r2SCAN+rVV10 predicts that ZnAs2O4 in P21/c (at 300 K) has a median group speed of heat-carrying modes in the direction of poorest heat conduction of 1.6 km/s and a median heat-carrier lifetime in the least thermally conductive direction of 23 ps.
r²SCAN predicts that LiSbF6 in #148 (temp. 300 K) has an a-axis lattice thermal conductivity of a single 100 nm grain of 1.6 W/(m·K), a lattice thermal conductivity along the b axis within a single 100 nm grain of 1.6 W/(m·K) and a c-axis lattice thermal conductivity of a single 100 nm grain of 1.7 W/(m·K).
r²SCAN predicts that KGa3 in #119 has a high-frequency dielectric constant of 25.8, a vibrational part of the static dielectric constant of 3.95, a refractive index n of 5.08, a Δn of 0.782, a below-gap reflectance of 0.451 and an electronic part of the polarisability (αel) of 20.3 Å³ per formula unit.
r2SCAN+U predicts that K2NaFeF6 in Fm-3m has an atomic volume of 14.3 Å³/atom.